Calculated properties

Task: estimate the PBEsol result for LaPdO₄ [#2].
Answer: density ρ 6.217 g cm⁻³, mean distance to the closest neighbouring atom 1.845 angstrom, unit-cell parameter a 3.923 angstrom, lattice parameter b 3.981 angstrom, unit-cell edge length c 6.071 angstrom and mean distance between the palladium site and the 4 closest atoms 1.959 angstrom

Task: estimate the HSE06 result for CsRb₂AsO₄ [#121].
Answer: density ρ 4.096 g cm⁻³, mean distance to the closest neighbouring atom 2.170 angstrom, unit-cell parameter a 6.733 angstrom, unit-cell edge length c 7.918 angstrom and mean distance between the rubidium site and the 4 closest atoms 2.765 angstrom

Q: What does PBEsol give for Ag3Ir2Co5 [P3m1]?
A: The density ρ is 12.67 g cm⁻³, the mean distance to the closest neighbouring atom is 2.517 angstrom, the unit-cell parameter a is 2.655 angstrom, the unit-cell edge length c is 21.53 angstrom and the mean distance between the silver site and the 12 closest atoms is 2.747 angstrom.

Task: estimate the r2SCAN result for PbSn₂HgSe₄ [#74] (Imma-ordered, unlike-pair fraction 46%).
Answer: density ρ 7.415 g cm⁻³, mean distance to the closest neighbouring atom 2.976 angstrom, unit-cell parameter a 8.419 angstrom, lattice parameter b 8.488 angstrom and unit-cell edge length c 12.05 angstrom

Q: What does r2SCAN give for MgZnGa4O8 [Amm2]?
A: The density ρ is 6.224 g cm⁻³, the mean distance to the closest neighbouring atom is 1.975 angstrom, the unit-cell parameter a is 9.649 angstrom, the lattice parameter b is 2.879 angstrom, the unit-cell edge length c is 9.538 angstrom and the mean distance between the gallium site and the 6 closest atoms is 2.003 angstrom.

Task: estimate the r2SCAN+D3(BJ) result for Zr₂Pt₃S₅Se₅ [#156].
Answer: density ρ 6.870 g cm⁻³, mean distance to the closest neighbouring atom 2.518 angstrom, unit-cell parameter a 3.667 angstrom, unit-cell edge length c 27.46 angstrom and mean distance between the zirconium site and the 6 closest atoms 2.615 angstrom

Task: estimate the r2SCAN result for Ti2VAu [P4/mmm].
Answer: density ρ 9.021 g cm⁻³, mean distance to the closest neighbouring atom 2.702 angstrom, unit-cell parameter a 3.151 angstrom, unit-cell edge length c 6.371 angstrom and shortest Au–X distance (X any atom) 2.819 angstrom

Task: estimate the r2SCAN+D3(BJ) result for rock-salt HgS [Fm-3m].
Answer: density ρ 9.294 g cm⁻³, mean distance to the closest neighbouring atom 2.749 angstrom, unit-cell parameter a 5.499 angstrom and shortest Hg–X distance (X any atom) 2.749 angstrom
When HgS (red, P3121) is measured, the density is 8.09 g/cm³ (298 K).

Q: What does r2SCAN give for MgCdHg₂Se₄ [#160]?
A: The density ρ is 6.196 g cm⁻³, the mean distance to the closest neighbouring atom is 2.634 angstrom, the unit-cell parameter a is 4.331 angstrom, the unit-cell edge length c is 42.25 angstrom and the mean distance between the selenium site and the 4 closest atoms is 2.649 angstrom.

Task: estimate the r2SCAN+D3(BJ) result for CS2 [P42/mnm].
Answer: density ρ 1.562 g cm⁻³, mean distance to the closest neighbouring atom 1.551 angstrom, unit-cell parameter a 5.284 angstrom, unit-cell edge length c 5.796 angstrom and average S-site bond length (first coordination sphere) 1.551 angstrom
In experiments on CS2 (Cmce), the density is 1.554 g/cm³.

Task: estimate the HSE06+D3 result for CSe [#198].
Answer: density ρ 2.061 g cm⁻³, mean distance to the closest neighbouring atom 1.660 angstrom and average Se-site bond length (first coordination sphere) 1.660 angstrom

Task: estimate the PBEsol result for Sc₄In₃Te [#65].
Answer: density ρ 5.604 g cm⁻³, mean distance to the closest neighbouring atom 2.875 angstrom, unit-cell parameter a 9.434 angstrom, lattice parameter b 11.62 angstrom, unit-cell edge length c 3.524 angstrom and mean distance between the indium site and the 6 closest atoms 2.961 angstrom

Q: What does r2SCAN give for Cs₂CaZn₂S₄ [#12]?
A: The density ρ is 3.903 g cm⁻³, the mean distance to the closest neighbouring atom is 2.642 angstrom, the unit-cell parameter a is 15.48 angstrom, the lattice parameter b is 4.043 angstrom, the unit-cell edge length c is 8.093 angstrom and the lattice angle β of the conventional cell is 108.4 deg.

Task: estimate the PBEsol result for LiAuAl₂Se₄ [#121].
Answer: density ρ 5.149 g cm⁻³, mean distance to the closest neighbouring atom 2.444 angstrom, unit-cell parameter a 5.523 angstrom, unit-cell edge length c 12.13 angstrom and mean distance between the gold site and the 4 closest atoms 2.584 angstrom

Task: estimate the r2SCAN result for Pb₃Hg₃S₂Te₄ [#99].
Answer: density ρ 8.307 g cm⁻³, mean distance to the closest neighbouring atom 2.871 angstrom, unit-cell parameter a 4.390 angstrom, unit-cell edge length c 18.65 angstrom and average Hg-site bond length (first coordination sphere) 3.081 angstrom

Q: What does r2SCAN give for MgCd₂Sc₆Pb₃ [#12]?
A: The density ρ is 6.921 g cm⁻³, the mean distance to the closest neighbouring atom is 3.117 angstrom, the unit-cell parameter a is 10.75 angstrom, the lattice parameter b is 6.542 angstrom, the unit-cell edge length c is 7.807 angstrom and the lattice angle β of the conventional cell is 94.59 deg.